cubic cobalt disilicide in Fm-3m, Sn randomly substituted for Si, 5.8 per 100 lattice sites, or 9% of the Si sites / PBEsol / typical Sn–Sn nearest-neighbor distance 3.74 angstrom / typical separation of Sn from its nearest Co neighbour 2.43 angstrom / typical separation of Sn from its nearest Si neighbour 2.72 angstrom / typical Co–Co nearest-neighbor distance 3.68 angstrom / typical separation of Co from its nearest Si neighbour 2.27 angstrom / typical Si–Si nearest-neighbor distance 2.62 angstrom